First-principles data

According to DFT (r2SCAN), In5AlAs6 in No. 115 (remark: doubtful: it includes the strain energy of another functional's geometry) has a formation energy per atom of -0.42 eV atom⁻¹.

At the PET-OMat-S (machine-learned potential) level, Ga4PAs2Sb in No. 25 shows a formation energy per atom of -0.28 eV atom⁻¹.

According to DFT (LDA), GaAlAs2 in No. 156 (P3m1-ordered, unlike-pair fraction 17%) (remark: doubtful: it includes the strain energy of another functional's geometry) has a formation energy per atom of -0.40 eV atom⁻¹.

At the DFT (LDA) level, TaVO5 in Pmn21 (remark: doubtful: it includes the strain energy of another functional's geometry) shows a formation energy per atom of -2.87 eV atom⁻¹.

According to DFT-PBEsol, PbSrZr2O6 in P4/mmm has a formation energy per atom of -2.90 eV atom⁻¹.

According to revPBE, ZrTiGe2 in No. 59 (remark: doubtful: it includes the strain energy of another functional's geometry) has a formation energy per atom of -0.51 eV atom⁻¹.

According to DFT-PBE, Sc3SbSe3Te3 in Cm (remark: doubtful: it includes the strain energy of another functional's geometry) has a formation energy per atom of -1.08 eV atom⁻¹.

According to DFT-PBE, HfNbTi2Si4 in No. 47 (remark: doubtful: it includes the strain energy of another functional's geometry) has a formation energy per atom of -0.44 eV atom⁻¹.

At the DFT (LDA) level, AgScSe2 in No. 141 (remark: doubtful: it includes the strain energy of another functional's geometry) shows a formation energy per atom of -0.98 eV atom⁻¹.

At the rSCAN level, ZrTi3Si4 in Pm (remark: doubtful: it includes the strain energy of another functional's geometry) shows a formation energy per atom of -0.83 eV atom⁻¹.

According to r²SCAN+D3(BJ), W3VS4Te4 in Pm has a formation energy per atom of -0.52 eV atom⁻¹.

According to DFT-PBEsol, MgCdAlGa3O8 in No. 160 has a formation energy per atom of -2.18 eV atom⁻¹.

According to SCAN, SrTi2SnO6 in P4/mmm has a formation energy per atom of -2.97 eV atom⁻¹.

At the DFT-PBE level, Cd3ZnSe4 in No. 4 shows a formation energy per atom of -0.60 eV atom⁻¹.

At the PET-OMat-S (machine-learned potential) level, hexagonal TiB2 shows a formation energy per atom of -1.04 eV atom⁻¹. In the lab, it shows a formation enthalpy of -305 kJ/mol, or -1.05 eV/atom (hexagonal).

According to optB88-vdW, ScSb3Se3Te3 in No. 160 (remark: doubtful: it includes the strain energy of another functional's geometry) has a formation energy per atom of -0.44 eV atom⁻¹.

At the SevenNet-0 (machine-learned potential) level, Nb4BCP2 in No. 164 shows a formation energy per atom of -0.85 eV atom⁻¹.

According to MACE-MPA-0 (machine-learned potential), Ruddlesden–Popper KLaTiO4 has a formation energy per atom of -3.15 eV atom⁻¹.

According to PET-OMat-S (machine-learned potential), WTa3N4 in No. 10 has a formation energy per atom of -0.81 eV atom⁻¹.

At the MACE-MPA-0 (machine-learned potential) level, AlBiO4 in No. 152 shows a formation energy per atom of -1.65 eV atom⁻¹.

At the DFT-PBEsol level, D022 TiAl3 in I4/mmm shows a formation energy per atom of -0.41 eV atom⁻¹. When TiAl3 (I4/mmm) is measured, the formation enthalpy is -142.3 kJ/mol, or -0.3687 eV/atom (γ).

At the rVV10 level, MgGe2HfO5 in No. 156 shows a formation energy per atom of -2.11 eV atom⁻¹.

According to SevenNet-0 (machine-learned potential), Ga2AlN2Sb in P3m1 has a formation energy per atom of -0.36 eV atom⁻¹.

At the DFT-PBEsol level, InBBi2 in No. 160 shows a formation energy per atom of 0.55 eV atom⁻¹.

At the MACE-MPA-0 (machine-learned potential) level, ZrWSi4 in No. 3 shows a formation energy per atom of -0.37 eV atom⁻¹.

According to revPBE, BaPb in No. 63 has a formation energy per atom of -0.67 eV atom⁻¹. Experimentally, it has a formation enthalpy of -150 kJ/mol.

According to MACE-MPA-0 (machine-learned potential), AlB7P8 in No. 44 (remark: doubtful: it includes the strain energy of another functional's geometry) has a formation energy per atom of 0.18 eV atom⁻¹.

According to PET-MAD-S 1.6 (machine-learned potential), Hf2TaNbC4 in No. 74 (Imma-ordered, unlike-pair fraction 62%) has a formation energy per atom of -0.94 eV atom⁻¹.

According to DFT (LDA), TaW2MoS8 in No. 187 (remark: doubtful: it includes the strain energy of another functional's geometry) has a formation energy per atom of -1.14 eV atom⁻¹.

At the PBE+SOC level, CsNaH2 in R-3m (remark: doubtful: it includes the strain energy of another functional's geometry) shows a formation energy per atom of -0.19 eV atom⁻¹.

At the MACE-MPA-0+D3(BJ) (machine-learned potential) level, tetragonal BaTiO3 in P4mm shows a formation energy per atom of -3.32 eV atom⁻¹. Experiment gives it a formation enthalpy of -394.8 kcal/mol, or -3.424 eV/atom.

According to PET-MAD-S 1.6 (machine-learned potential), RbCsMg2F6 in No. 123 has a formation energy per atom of -3.52 eV atom⁻¹.